Relaxed structures from a DFT study of SiH2(NHtBu)2 adsorbed on hydroxylated β-Ga2O3(010), with 5.8 terminal OH and 5.8 bridging OH per nm²

They can include metastable forms and reference structures, such as a clean host or a free molecule. Learned potentials proposed many of the starting structures, and made any amorphous part.

A slab (C8Ga72H70N2O132Si), relaxed in r2SCAN+rVV10 with the first 96 atoms held:
285
Lattice="14.7104 0 0 -4.4115 14.0154 0 0 0 36" pbc="T T F"
H 5.008 3.412 5
H 8.441 8.084 5
H -2.836 12.756 5
H 7.893 0.431 5.139
H 9.498 3.09 5.079
H 11.326 5.103 5.139
H -1.779 7.761 5.079
H 0.048 9.774 5.139
H 1.654 12.433 5.079
H 12.635 1.206 5.336
H 1.358 5.877 5.336
H 4.791 10.549 5.336
O 10.323 3.502 5.364
O -0.954 8.173 5.364
O 2.478 12.845 5.364
O 8.291 1.228 5.535
O 11.724 5.899 5.535
O 0.447 10.571 5.535
O 13.489 1.048 5.75
O 2.212 5.719 5.75
O 5.645 10.391 5.75
O 5.102 3.71 5.909
O 8.535 8.382 5.909
O -2.743 13.053 5.909
H 9.914 0.889 6.333
H -1.364 5.561 6.333
H 2.069 10.233 6.333
H 1.033 0.65 6.401
H 2.525 4.18 6.381
H 4.466 5.321 6.401
H 5.958 8.852 6.381
H 7.899 9.993 6.401
H 9.391 13.524 6.381
H 6.854 3.917 6.567
H 10.287 8.589 6.567
H -0.99 13.261 6.567
Ga 7.335 1.66 7.008
Ga 10.814 2.934 6.998
Ga 10.768 6.331 7.008
Ga -0.463 7.606 6.998
Ga -0.509 11.003 7.008
Ga 2.97 12.278 6.998
O 10.57 1.066 7.053
O 0.916 1.293 7.136
O 2.615 3.455 7.065
O -0.707 5.738 7.053
O 4.349 5.965 7.136
O 6.048 8.127 7.065
O 2.726 10.41 7.053
O 7.782 10.637 7.136
O 9.481 12.798 7.065
O 5.57 1.182 7.155
Ga 13.85 2.091 7.242
O 7.525 3.516 7.152
O 12.559 3.455 7.205
O 9.003 5.854 7.155
Ga 2.572 6.763 7.242
O 1.282 8.126 7.205
O 10.958 8.188 7.152
O -2.274 10.526 7.155
Ga 6.005 11.435 7.242
O 4.715 12.798 7.205
O -0.319 12.86 7.152
Ga 4.351 2.613 7.259
Ga 7.784 7.285 7.259
Ga -3.493 11.957 7.259
Ga 8.394 4.597 8.533
Ga -2.884 9.269 8.533
Ga 0.549 13.941 8.533
Ga 9.758 0.061 8.556
Ga 1.77 0.637 8.643
O 8.154 1.129 8.585
O 3.483 1.302 8.596
O -0.02 3.383 8.602
O 9.978 3.512 8.553
Ga 1.696 4.046 8.585
Ga 13.19 4.732 8.556
Ga 5.202 5.309 8.643
O 11.587 5.801 8.585
O 6.916 5.973 8.596
O 3.413 8.055 8.602
O -1.3 8.184 8.553
Ga 5.129 8.718 8.585
Ga 1.913 9.404 8.556
Ga 8.636 9.98 8.643
O 0.309 10.472 8.585
O 10.349 10.645 8.596
O 6.846 12.727 8.602
O 2.133 12.855 8.553
Ga 8.562 13.39 8.585
O 13.198 1.173 8.746
O 1.921 5.845 8.746
O 5.354 10.517 8.746
O 4.974 3.508 8.767
O 8.407 8.18 8.767
O -2.871 12.852 8.767
O 10.55 1.048 10.038
O 7.614 3.645 10.047
O -0.729 5.717 10.04
O 2.705 10.39 10.037
O -0.232 12.988 10.046
O 5.62 1.152 10.13
Ga 7.352 1.837 10.067
Ga 10.792 2.863 10.072
O 12.535 3.528 10.138
O 9.055 5.823 10.131
Ga 10.788 6.509 10.07
Ga -0.484 7.533 10.069
O 1.259 8.199 10.135
O 11.05 8.317 10.052
O -2.222 10.491 10.134
Ga -0.492 11.178 10.07
Ga 2.95 12.204 10.069
O 4.692 12.873 10.137
O 0.941 1.196 10.188
Ga 14.002 2.177 10.21
Ga 4.151 2.495 10.218
O 2.505 3.478 10.156
O 4.373 5.871 10.187
Ga 2.724 6.85 10.21
Ga 7.585 7.166 10.22
O 5.94 8.151 10.157
O 7.805 10.542 10.184
Ga 6.155 11.523 10.21
Ga -3.69 11.835 10.219
O 9.373 12.819 10.154
Ga 9.81 0.147 11.562
O 8.162 1.14 11.568
O -0.001 3.462 11.644
O 10 3.549 11.59
Ga 8.357 4.55 11.561
Ga -1.472 4.814 11.563
O 11.593 5.816 11.576
O 3.435 8.139 11.648
O -1.27 8.211 11.592
Ga 11.794 9.213 11.575
Ga 1.963 9.488 11.562
O 0.316 10.484 11.572
O 6.864 12.812 11.646
O 2.158 12.895 11.583
Ga 0.51 13.889 11.56
Ga 1.714 0.529 11.731
O 3.448 1.216 11.658
O 13.274 1.273 11.743
O 4.879 3.398 11.741
Ga 1.741 4.134 11.71
Ga 5.146 5.209 11.733
O 6.882 5.891 11.659
O 1.993 5.95 11.743
O 8.319 8.065 11.743
Ga 5.179 8.806 11.712
Ga 8.583 9.876 11.723
O 5.421 10.623 11.742
O 10.317 10.561 11.659
O -2.961 12.733 11.743
Ga 8.61 13.472 11.708
O 10.594 1.168 13.018
O 7.556 3.518 13.001
O -0.679 5.816 13.024
O 11.002 8.206 13.024
O 2.753 10.516 13.009
O -0.286 12.856 13.004
Ga 7.327 1.714 13.086
Ga 10.808 2.972 13.137
Ga 10.762 6.406 13.093
Ga -0.447 7.617 13.125
Ga -0.512 11.05 13.097
Ga 2.969 12.32 13.127
O 5.614 1.044 13.163
Ga -0.67 2.276 13.226
O 12.527 3.629 13.159
O 9.05 5.716 13.172
Ga 2.758 6.962 13.228
O 1.258 8.315 13.154
O -2.223 10.38 13.181
O 7.786 10.562 13.233
Ga 6.184 11.631 13.228
O 4.688 12.983 13.162
O 0.935 1.206 13.255
Ga 4.124 2.416 13.255
O 2.535 3.499 13.261
O 4.365 5.894 13.254
Ga 7.563 7.087 13.264
O 5.973 8.174 13.265
Ga 10.99 11.75 13.258
O 9.402 12.839 13.259
Ga 9.937 0.268 14.528
Ga 8.183 4.399 14.516
Ga -1.363 4.909 14.524
Ga 2.102 9.625 14.526
Ga 0.346 13.745 14.513
O 8.171 1.072 14.608
O 3.531 1.154 14.634
O 5.004 3.491 14.64
O -0.057 3.552 14.577
O 11.594 5.731 14.605
O 6.956 5.822 14.634
O 3.372 8.248 14.594
Ga 11.645 9.086 14.565
O 0.335 10.407 14.625
O 10.374 10.497 14.628
O -2.837 12.826 14.643
O 6.812 12.913 14.588
O 13.211 1.278 14.741
O 9.916 3.557 14.678
O 1.922 5.957 14.723
O -1.343 8.182 14.658
O 8.431 8.156 14.664
O 5.375 10.62 14.749
O 2.083 12.923 14.659
Ga 1.771 0.664 14.82
Ga 1.683 4.085 14.8
Ga 5.191 5.346 14.822
Ga 5.123 8.75 14.808
Ga 8.617 10.011 14.789
Ga 8.561 13.425 14.801
H 5.668 3.079 15.222
H 9.191 7.784 15.166
H -2.198 12.391 15.236
H 8.047 1.727 15.336
H 11.462 6.365 15.349
H 0.211 11.078 15.34
H 2.194 12.186 15.339
H 10.008 2.826 15.359
H -1.243 7.49 15.359
H 13.867 1.465 15.455
H 2.553 6.149 15.456
H 6.043 10.795 15.457
O 7.441 3.302 15.87
O 10.859 7.943 15.854
O -0.376 12.652 15.874
O 10.298 1.311 16.023
O 2.524 10.732 15.972
O -1.014 5.87 16.073
H -2.076 10.296 16.165
O 0.809 1.094 16.288
O 4.223 5.764 16.288
O 7.669 10.482 16.26
H 3.429 10.645 16.284
H 11.169 1.177 16.407
O 2.158 3.543 16.448
O 5.611 8.162 16.437
O 9.092 12.862 16.43
H -0.184 5.621 16.491
H 8.043 11.306 16.62
H 1.193 1.899 16.681
H 2.977 3.968 16.734
H 4.613 6.567 16.679
H 10.752 8.395 16.714
H 6.479 8.493 16.695
H 9.877 13.346 16.722
H 7.596 3.564 16.781
H 0.813 7.458 16.784
H -0.214 12.901 16.787
H 1.272 9.128 17.169
H 10.453 10.539 17.261
H -1.689 7.723 17.598
C 1.102 8.135 17.59
Si -2.046 10.013 17.654
N 10.965 9.98 17.942
H 2.05 7.786 18.009
N -1.296 8.543 18.049
H 8.397 9.343 18.317
H -1.279 11.12 18.277
H -0.488 6.096 18.654
C 0.008 8.211 18.661
H 9.108 11.76 18.77
H 9.398 8.009 18.926
C 9.055 9.026 19.13
C 10.251 9.974 19.244
H 0.591 10.231 19.235
C -0.148 6.859 19.358
C 9.769 11.391 19.558
H 10.618 12.074 19.634
C 0.403 9.261 19.697
H 0.802 6.532 19.784
H 11.567 8.494 20.141
H 8.479 9.015 20.057
H -0.885 6.928 20.161
H 1.323 8.949 20.194
C 11.184 9.493 20.35
H -0.375 9.376 20.453
H -2.676 10.169 20.47
H 9.222 11.413 20.503
H 10.642 9.471 21.297

A slab (C8Ga72H70N2O132Si), relaxed in r2SCAN+rVV10 with the first 96 atoms held:
285
Lattice="14.7104 0 0 -4.4115 14.0154 0 0 0 36" pbc="T T F"
H 5.008 3.412 5
H 8.441 8.084 5
H -2.836 12.756 5
H 7.893 0.431 5.139
H 9.498 3.09 5.079
H 11.326 5.103 5.139
H -1.779 7.761 5.079
H 0.048 9.774 5.139
H 1.654 12.433 5.079
H 12.635 1.206 5.336
H 1.358 5.877 5.336
H 4.791 10.549 5.336
O 10.323 3.502 5.364
O -0.954 8.173 5.364
O 2.478 12.845 5.364
O 8.291 1.228 5.535
O 11.724 5.899 5.535
O 0.447 10.571 5.535
O 13.489 1.048 5.75
O 2.212 5.719 5.75
O 5.645 10.391 5.75
O 5.102 3.71 5.909
O 8.535 8.382 5.909
O -2.743 13.053 5.909
H 9.914 0.889 6.333
H -1.364 5.561 6.333
H 2.069 10.233 6.333
H 1.033 0.65 6.401
H 2.525 4.18 6.381
H 4.466 5.321 6.401
H 5.958 8.852 6.381
H 7.899 9.993 6.401
H 9.391 13.524 6.381
H 6.854 3.917 6.567
H 10.287 8.589 6.567
H -0.99 13.261 6.567
Ga 7.335 1.66 7.008
Ga 10.814 2.934 6.998
Ga 10.768 6.331 7.008
Ga -0.463 7.606 6.998
Ga -0.509 11.003 7.008
Ga 2.97 12.278 6.998
O 10.57 1.066 7.053
O 0.916 1.293 7.136
O 2.615 3.455 7.065
O -0.707 5.738 7.053
O 4.349 5.965 7.136
O 6.048 8.127 7.065
O 2.726 10.41 7.053
O 7.782 10.637 7.136
O 9.481 12.798 7.065
O 5.57 1.182 7.155
Ga 13.85 2.091 7.242
O 7.525 3.516 7.152
O 12.559 3.455 7.205
O 9.003 5.854 7.155
Ga 2.572 6.763 7.242
O 1.282 8.126 7.205
O 10.958 8.188 7.152
O -2.274 10.526 7.155
Ga 6.005 11.435 7.242
O 4.715 12.798 7.205
O -0.319 12.86 7.152
Ga 4.351 2.613 7.259
Ga 7.784 7.285 7.259
Ga -3.493 11.957 7.259
Ga 8.394 4.597 8.533
Ga -2.884 9.269 8.533
Ga 0.549 13.941 8.533
Ga 9.758 0.061 8.556
Ga 1.77 0.637 8.643
O 8.154 1.129 8.585
O 3.483 1.302 8.596
O -0.02 3.383 8.602
O 9.978 3.512 8.553
Ga 1.696 4.046 8.585
Ga 13.19 4.732 8.556
Ga 5.202 5.309 8.643
O 11.587 5.801 8.585
O 6.916 5.973 8.596
O 3.413 8.055 8.602
O -1.3 8.184 8.553
Ga 5.129 8.718 8.585
Ga 1.913 9.404 8.556
Ga 8.636 9.98 8.643
O 0.309 10.472 8.585
O 10.349 10.645 8.596
O 6.846 12.727 8.602
O 2.133 12.855 8.553
Ga 8.562 13.39 8.585
O 13.198 1.173 8.746
O 1.921 5.845 8.746
O 5.354 10.517 8.746
O 4.974 3.508 8.767
O 8.407 8.18 8.767
O -2.871 12.852 8.767
O 10.549 1.047 10.039
O 7.614 3.644 10.045
O -0.728 5.719 10.04
O 11.047 8.315 10.047
O 2.706 10.391 10.038
O -0.231 12.988 10.047
O 5.621 1.15 10.133
Ga 7.353 1.836 10.07
Ga 10.794 2.862 10.072
O 12.537 3.527 10.138
O 9.054 5.822 10.13
Ga 10.785 6.506 10.068
Ga -0.485 7.534 10.072
O 1.258 8.199 10.137
O -2.224 10.494 10.132
Ga -0.493 11.18 10.066
Ga 2.949 12.207 10.071
O 4.692 12.872 10.136
O 0.941 1.198 10.188
Ga 14.001 2.178 10.212
Ga 4.151 2.493 10.221
O 2.506 3.478 10.157
O 4.37 5.87 10.185
Ga 2.72 6.849 10.211
Ga 7.584 7.164 10.217
O 5.938 8.149 10.155
O 7.806 10.542 10.187
Ga 6.156 11.523 10.209
Ga -3.694 11.838 10.218
O 9.371 12.821 10.156
Ga 9.807 0.145 11.563
O 8.158 1.136 11.572
O 10.003 3.547 11.59
Ga 8.356 4.544 11.562
Ga -1.468 4.816 11.565
O 11.595 5.81 11.569
O 3.43 8.139 11.648
O -1.275 8.218 11.593
Ga 11.788 9.216 11.561
Ga 1.965 9.489 11.562
O 0.317 10.48 11.566
O 6.865 12.81 11.647
O 2.156 12.888 11.591
Ga 0.512 13.89 11.562
Ga 1.714 0.533 11.732
O 3.451 1.216 11.662
O 13.273 1.277 11.745
O 4.88 3.393 11.744
O -0.001 3.467 11.65
Ga 1.745 4.13 11.715
Ga 5.146 5.203 11.725
O 1.989 5.948 11.745
O 6.88 5.889 11.652
O 8.313 8.066 11.739
Ga 5.176 8.805 11.708
Ga 8.577 9.878 11.732
O 5.427 10.622 11.742
O 10.314 10.559 11.659
O -2.964 12.737 11.741
Ga 8.61 13.477 11.711
O 10.594 1.168 13.015
O 7.552 3.51 12.992
O -0.686 5.837 13.023
O 10.986 8.182 13.001
O 2.751 10.507 13.02
O -0.29 12.855 12.999
Ga 7.334 1.706 13.098
Ga 10.809 2.972 13.139
Ga 10.755 6.378 13.087
Ga -0.465 7.639 13.138
Ga -0.517 11.051 13.084
Ga 2.972 12.311 13.134
O 5.617 1.037 13.179
Ga -0.677 2.284 13.234
O 12.529 3.636 13.164
O 9.044 5.707 13.165
O 4.357 5.895 13.238
Ga 2.753 6.959 13.229
O 1.254 8.305 13.164
O -2.23 10.378 13.168
Ga 6.191 11.634 13.225
O 4.685 12.985 13.157
O 0.933 1.22 13.251
Ga 4.132 2.414 13.268
O 2.542 3.499 13.267
Ga 7.559 7.083 13.251
O 5.969 8.173 13.26
O 7.795 10.558 13.254
Ga 10.99 11.756 13.257
O 9.401 12.839 13.261
Ga 9.943 0.273 14.531
Ga 8.169 4.384 14.523
Ga -1.348 4.934 14.531
Ga 11.616 9.064 14.513
Ga 2.089 9.607 14.53
Ga 0.334 13.731 14.52
O 3.525 1.143 14.639
O 8.171 1.053 14.624
O -0.058 3.57 14.587
O 11.594 5.733 14.61
O 6.949 5.821 14.611
O 3.378 8.239 14.593
O 8.441 8.156 14.639
O 0.322 10.395 14.603
O 10.393 10.49 14.631
O -2.845 12.83 14.639
O 6.808 12.912 14.585
O 13.22 1.275 14.745
O 4.992 3.492 14.666
O 9.91 3.557 14.673
O 1.945 5.945 14.747
O -1.359 8.224 14.678
O 5.356 10.638 14.733
O 2.068 12.886 14.674
Ga 1.759 0.669 14.817
Ga 1.691 4.075 14.811
Ga 5.185 5.348 14.795
Ga 5.124 8.768 14.797
Ga 8.63 10.012 14.818
Ga 8.556 13.421 14.808
H 5.77 3.124 15.149
H 9.107 7.744 15.221
H -2.154 12.425 15.201
H 11.468 6.383 15.341
H 0.184 11.05 15.33
H 8.032 1.709 15.352
H 10.011 2.833 15.36
H -1.269 7.495 15.36
H 2.163 12.151 15.351
H 13.882 1.447 15.46
H 2.577 6.143 15.475
H 6.006 10.823 15.451
O 7.412 3.271 15.828
O -0.436 12.599 15.837
O 10.875 7.974 15.87
O 10.336 1.328 16.007
O -0.992 5.977 16.027
O 2.448 10.654 16.026
O 0.79 1.086 16.284
O 4.31 5.822 16.306
O 7.664 10.434 16.286
H 11.219 1.205 16.367
O 2.159 3.483 16.442
H -0.141 5.817 16.444
O 5.652 8.238 16.437
H 3.317 10.514 16.413
O 9.048 12.84 16.436
H 4.667 6.676 16.617
H 1.177 1.893 16.672
H 7.239 3.669 16.717
H 3.041 3.76 16.716
H 6.444 8.721 16.712
H 8.054 11.233 16.684
H -0.304 12.868 16.749
H 9.873 13.252 16.722
H 11.034 8.237 16.78
H 7.964 6.428 16.853
H 5.921 1.716 16.968
H 1.618 13.972 16.986
H 9.096 5.077 17.154
C 5.743 0.828 17.579
H 5.985 5.14 17.629
C 8.569 5.922 17.612
H 4.676 0.787 17.817
H 8.312 1.733 17.86
H 3.936 13.986 17.891
H 9.324 6.622 17.975
N 6.604 4.579 18.219
H 4.394 3.383 18.371
C 8.075 0.859 18.467
C 6.592 0.84 18.848
C 7.682 5.447 18.766
H 6.468 7.242 18.75
H 2.107 12.699 19.092
Si 5.606 3.536 19.209
H 8.918 3.741 19.284
H 8.699 0.884 19.364
C 7.072 6.669 19.458
N 6.242 2.017 19.654
C 1.872 13.6 19.664
C 8.522 4.643 19.754
H 7.853 7.324 19.85
H 0.817 13.576 19.944
H 9.359 5.247 20.107
H 6.433 6.365 20.288
H 5.279 4.159 20.519
H 6.616 1.954 20.59
H 7.936 4.348 20.628
H 2.469 13.58 20.579

A slab (C8Ga72H70N2O132Si), relaxed in r2SCAN+rVV10 with the first 96 atoms held:
285
Lattice="14.7104 0 0 -4.4115 14.0154 0 0 0 36" pbc="T T F"
H 5.008 3.412 5
H 8.441 8.084 5
H -2.836 12.756 5
H 7.893 0.431 5.139
H 9.498 3.09 5.079
H 11.326 5.103 5.139
H -1.779 7.761 5.079
H 0.048 9.774 5.139
H 1.654 12.433 5.079
H 12.635 1.206 5.336
H 1.358 5.877 5.336
H 4.791 10.549 5.336
O 10.323 3.502 5.364
O -0.954 8.173 5.364
O 2.478 12.845 5.364
O 8.291 1.228 5.535
O 11.724 5.899 5.535
O 0.447 10.571 5.535
O 13.489 1.048 5.75
O 2.212 5.719 5.75
O 5.645 10.391 5.75
O 5.102 3.71 5.909
O 8.535 8.382 5.909
O -2.743 13.053 5.909
H 9.914 0.889 6.333
H -1.364 5.561 6.333
H 2.069 10.233 6.333
H 1.033 0.65 6.401
H 2.525 4.18 6.381
H 4.466 5.321 6.401
H 5.958 8.852 6.381
H 7.899 9.993 6.401
H 9.391 13.524 6.381
H 6.854 3.917 6.567
H 10.287 8.589 6.567
H -0.99 13.261 6.567
Ga 7.335 1.66 7.008
Ga 10.814 2.934 6.998
Ga 10.768 6.331 7.008
Ga -0.463 7.606 6.998
Ga -0.509 11.003 7.008
Ga 2.97 12.278 6.998
O 10.57 1.066 7.053
O 0.916 1.293 7.136
O 2.615 3.455 7.065
O -0.707 5.738 7.053
O 4.349 5.965 7.136
O 6.048 8.127 7.065
O 2.726 10.41 7.053
O 7.782 10.637 7.136
O 9.481 12.798 7.065
O 5.57 1.182 7.155
Ga 13.85 2.091 7.242
O 7.525 3.516 7.152
O 12.559 3.455 7.205
O 9.003 5.854 7.155
Ga 2.572 6.763 7.242
O 1.282 8.126 7.205
O 10.958 8.188 7.152
O -2.274 10.526 7.155
Ga 6.005 11.435 7.242
O 4.715 12.798 7.205
O -0.319 12.86 7.152
Ga 4.351 2.613 7.259
Ga 7.784 7.285 7.259
Ga -3.493 11.957 7.259
Ga 8.394 4.597 8.533
Ga -2.884 9.269 8.533
Ga 0.549 13.941 8.533
Ga 9.758 0.061 8.556
Ga 1.77 0.637 8.643
O 8.154 1.129 8.585
O 3.483 1.302 8.596
O -0.02 3.383 8.602
O 9.978 3.512 8.553
Ga 1.696 4.046 8.585
Ga 13.19 4.732 8.556
Ga 5.202 5.309 8.643
O 11.587 5.801 8.585
O 6.916 5.973 8.596
O 3.413 8.055 8.602
O -1.3 8.184 8.553
Ga 5.129 8.718 8.585
Ga 1.913 9.404 8.556
Ga 8.636 9.98 8.643
O 0.309 10.472 8.585
O 10.349 10.645 8.596
O 6.846 12.727 8.602
O 2.133 12.855 8.553
Ga 8.562 13.39 8.585
O 13.198 1.173 8.746
O 1.921 5.845 8.746
O 5.354 10.517 8.746
O 4.974 3.508 8.767
O 8.407 8.18 8.767
O -2.871 12.852 8.767
O 10.551 1.048 10.038
O 7.614 3.645 10.047
O -0.729 5.717 10.04
O 2.705 10.39 10.037
O -0.232 12.988 10.046
O 5.62 1.152 10.131
Ga 7.352 1.837 10.067
Ga 10.792 2.863 10.072
O 12.535 3.527 10.139
O 9.055 5.822 10.131
Ga 10.788 6.508 10.071
Ga -0.484 7.533 10.07
O 1.259 8.199 10.135
O 11.05 8.316 10.053
O -2.222 10.491 10.134
Ga -0.493 11.179 10.069
Ga 2.95 12.204 10.069
O 4.692 12.873 10.136
O 0.941 1.196 10.188
Ga 14.002 2.177 10.211
Ga 4.151 2.495 10.219
O 2.505 3.478 10.156
O 4.373 5.871 10.187
Ga 2.723 6.85 10.21
Ga 7.585 7.165 10.219
O 5.94 8.151 10.156
O 7.804 10.542 10.184
Ga 6.155 11.523 10.21
Ga -3.691 11.835 10.219
O 9.372 12.819 10.155
Ga 9.81 0.147 11.562
O 8.162 1.14 11.568
O -0.002 3.461 11.646
O 10 3.549 11.59
Ga 8.357 4.55 11.561
Ga -1.472 4.813 11.564
O 11.593 5.815 11.577
O 3.434 8.138 11.648
O -1.27 8.211 11.593
Ga 11.794 9.213 11.576
Ga 1.962 9.487 11.561
O 0.316 10.484 11.571
O 6.863 12.812 11.646
O 2.158 12.896 11.583
Ga 0.51 13.889 11.559
Ga 1.714 0.529 11.731
O 3.448 1.217 11.658
O 13.274 1.272 11.744
O 4.879 3.398 11.741
Ga 1.74 4.133 11.71
Ga 5.145 5.209 11.733
O 6.882 5.891 11.659
O 1.991 5.95 11.743
O 8.319 8.064 11.741
Ga 5.178 8.806 11.711
Ga 8.584 9.875 11.721
O 5.419 10.624 11.741
O 10.317 10.56 11.657
O -2.962 12.734 11.743
Ga 8.61 13.472 11.711
O 10.595 1.168 13.018
O 7.556 3.517 13.001
O -0.68 5.815 13.026
O 11.003 8.206 13.025
O 2.752 10.516 13.007
O -0.286 12.856 13.004
Ga 7.329 1.713 13.086
Ga 10.806 2.972 13.137
Ga 10.761 6.407 13.095
Ga -0.449 7.617 13.127
Ga -0.512 11.05 13.096
Ga 2.97 12.32 13.126
O 5.614 1.045 13.163
Ga -0.672 2.273 13.229
O 12.526 3.628 13.163
O 9.05 5.715 13.171
Ga 2.756 6.962 13.228
O 1.256 8.315 13.154
O -2.223 10.38 13.181
O 7.785 10.561 13.23
Ga 6.184 11.63 13.227
O 4.689 12.984 13.162
O 0.936 1.206 13.255
Ga 4.125 2.417 13.255
O 2.535 3.499 13.261
O 4.363 5.895 13.254
Ga 7.563 7.087 13.262
O 5.972 8.173 13.264
Ga 10.991 11.75 13.257
O 9.402 12.839 13.262
Ga 9.94 0.268 14.528
Ga 8.182 4.4 14.515
Ga -1.364 4.908 14.526
Ga 2.102 9.626 14.525
Ga 0.348 13.746 14.511
O 8.173 1.071 14.609
O 3.532 1.154 14.635
O 5.003 3.493 14.641
O -0.058 3.55 14.579
O 11.592 5.734 14.608
O 6.956 5.822 14.633
O 3.369 8.248 14.594
Ga 11.643 9.088 14.567
O 0.335 10.407 14.626
O 10.372 10.499 14.623
O -2.834 12.825 14.643
O 6.813 12.912 14.589
O 13.213 1.27 14.746
O 9.916 3.558 14.679
O 1.92 5.956 14.724
O -1.345 8.179 14.661
O 8.437 8.155 14.657
O 5.369 10.622 14.744
O 2.083 12.924 14.658
Ga 1.772 0.664 14.82
Ga 1.682 4.084 14.8
Ga 5.191 5.348 14.822
Ga 5.12 8.751 14.806
Ga 8.618 10.01 14.785
Ga 8.564 13.415 14.811
H 5.669 3.08 15.222
H 9.195 7.783 15.161
H -2.19 12.393 15.231
H 8.049 1.726 15.336
H 0.212 11.083 15.338
H 2.196 12.186 15.337
H 10.008 2.826 15.358
H 11.462 6.363 15.355
H -1.249 7.487 15.361
H 6.044 10.791 15.449
H 13.869 1.46 15.459
H 2.552 6.149 15.456
O 7.44 3.302 15.869
O 10.857 7.955 15.864
O -0.376 12.651 15.871
O 10.302 1.314 16.021
O 2.529 10.737 15.967
O -1.014 5.867 16.075
H -2.093 10.275 16.154
O 7.644 10.469 16.241
O 0.812 1.091 16.291
O 4.225 5.769 16.289
H 3.44 10.657 16.266
H 11.178 1.188 16.397
O 2.157 3.543 16.449
O 5.614 8.171 16.435
O 9.109 12.85 16.437
H -0.179 5.622 16.486
H 8.022 11.272 16.639
H 1.196 1.898 16.682
H 2.978 3.965 16.733
H 4.617 6.571 16.679
H 10.727 8.434 16.707
H 6.471 8.531 16.694
H 9.884 13.355 16.72
H 7.595 3.563 16.78
H 0.778 7.508 16.759
H -0.216 12.899 16.785
H 1.213 9.184 17.148
H 10.441 10.646 17.415
C 1.073 8.184 17.564
Si -2.055 10.011 17.646
H -1.726 7.718 17.662
H 2.039 7.852 17.956
N 10.961 9.977 17.981
N -1.321 8.545 18.091
H -1.276 11.13 18.23
H 8.344 9.791 18.542
H -0.455 6.104 18.641
C 0.006 8.228 18.663
H 9.779 7.77 18.978
H 8.907 11.402 19.005
C -0.11 6.865 19.346
C 10.359 9.825 19.336
H 0.549 10.255 19.253
C 8.927 10.343 19.28
H 0.856 6.551 19.743
H 11.371 7.947 19.733
C 10.355 8.342 19.709
C 0.406 9.272 19.702
H -3.535 11.68 20.115
H -0.827 6.911 20.168
H 1.349 8.979 20.166
H 8.45 10.235 20.255
H -2.532 10.26 20.45
C 11.15 10.621 20.377
H -0.352 9.35 20.485
H 9.901 8.198 20.692
H 10.693 10.52 21.364
